DFT results

Q: What does rev-vdW-DF2 give for atomic F on the stepped Mo(321) surface (most favorable site of the most weakly adsorbed atom at a surface coverage of 5.4 F atoms per nm² (3 per supercell), the rest left on the surface)?
A: The signed vertical distance of F above the clean slab's top atoms is 1.70 Å, the nearest-neighbor F–Mo distance is 2.07 Å, the d(F–F) to the nearest other atom of the adlayer is 2.73 Å and the AIM atomic charge q_F is -0.66 e.

Task: estimate the rev-vdW-DF2 result for the transition state for F diffusion into Al/Sc-terminated Al3Sc(111) (F areal density 1.1 nm⁻², path endpoints: lowest-energy sites on the surface and up to 2.15 Å below it).
Answer: signed vertical distance of F above the clean slab's top atoms -0.94 Å, nearest-neighbor F–Al distance 1.94 Å, nearest-neighbor F–Sc distance 2.24 Å and AIM atomic charge q_F -1.06 e

Task: estimate the rev-vdW-DF2 result for Cu(100) with one Cu atom 1.8 Å below the surface replaced by F (remark: metastable, as the impurity lies over 1 eV lower away from the site).
Answer: signed vertical distance of F above the clean slab's top atoms -2.16 Å, F displacement from the ideal lattice site 0.41 Å, nearest-neighbor F–Cu distance 2.32 Å, AIM atomic charge q_F -0.73 e and max. host atom displacement 0.06 Å

Q: What does rev-vdW-DF2 give for F_Co in FM Co(0001) (site depth 1.9 Å)?
A: The signed vertical distance of F above the clean slab's top atoms is -1.38 Å, the F displacement from the ideal lattice site is 0.56 Å, the nearest-neighbor F–Co distance is 2.08 Å, the AIM atomic charge q_F is -0.71 e, the change in the slab's magnetic moment is -0.5 μB and the max. host atom displacement is 0.10 Å.